DFT results

According to vdW-DF3-opt1, AsSe₄Y₅ (Immm, #71) has a near-Fermi-level density of states (DOS, window half-width ≈ 0.2 eV) of 0.460 states/eV per atom. According to r2SCAN+rVV10, MoSe₃Te₃Ti₂ (P3m1, #156) has a near-Fermi-level density of states (DOS, window half-width ≈ 0.2 eV) of 0.357 states/eV per atom.